{"formula": "Cd2(SeO4)(OH)2", "sg": "C2/c", "xc": "DFT-r2SCAN", "E(VB) − E(VB−1) [eV]": 0.00}
{"formula": "La2HfVN5", "sg": "Cmc21", "xc": "DFT-r2SCAN", "E(VB) − E(VB−1) [eV]": 0.24}
{"formula": "Sr3TaP3O", "sg": "Pnma", "xc": "r2SCAN+rVV10", "E(VB) − E(VB−1) [eV]": 0.00}
{"formula": "C18H14O2", "sg": "P-1", "xc": "r2SCAN+rVV10", "E(VB) − E(VB−1) [eV]": 0.38}
{"formula": "C36H28N2NiO2", "sg": "P-1", "xc": "r2SCAN+rVV10", "E(VB) − E(VB−1) [eV]": 0.49}
{"formula": "Na3MnH8", "sg": "I-42m", "xc": "DFT-r2SCAN", "E(VB) − E(VB−1) [eV]": 2.16}
{"formula": "C12H12Br3N2Sb", "sg": "P-1", "xc": "r2SCAN+rVV10", "E(VB) − E(VB−1) [eV]": 0.21}
{"formula": "Sc2Br2Cl", "sg": "C2/m", "xc": "r2SCAN+rVV10", "E(VB) − E(VB−1) [eV]": 0.16}